Computed values

HSE06+D3(BJ) gives substitutional silicon on the antimony site (Si(Sb)) (next to 4 Se and 2 Te) in Bi4Sb2Se4Te5 in P1 (1 in 4) a computed energy gap between occupied and unoccupied states of 0.000 eV. N12 predicts that Cd substituting for Bi in skippenite (Bi2Se2Te) in R-3m (1 in 14) (remark: doubtful: it includes the strain energy of another functional's geometry) has an energy of substitution of 0.6 eV. CHGNet 0.3.0 (machine-learned potential) predicts that the Ca2Rh (111) surface in Fm-3m (3.9 Å film) has a surface energy σ of 0.5 J m-2. PBEsol+DMFT predicts that FePt2Ti in I4/mmm has a maximum PM-phase persistent d-shell moment of 2.363 μB and a maximum instantaneous local moment of a d shell of 2.639 μB. DFT-r2SCAN predicts that Ca3ClI2P in P4/mmm has a conduction-band effective mass of 0.38 m_0. DFT-HSE06 gives the Cd3S2Te (100) surface in Imm2 (4.3 Å film) a valence band maximum below the vacuum level of 6.3 eV. vdW-DF-C09 gives a neutral copper-on-lanthanum antisite (Cu(La)) in AsCu4LaP2 in P4/nmm (32-atom cell) a density of states within about 0.4 eV of the Fermi energy of 0.247 states/eV per atom. GW (G0W0 from r²SCAN) predicts that an isolated sheet of Re2SSe2Te in P-1 (1 layer) has a computed minimum direct band gap of 2.303 eV.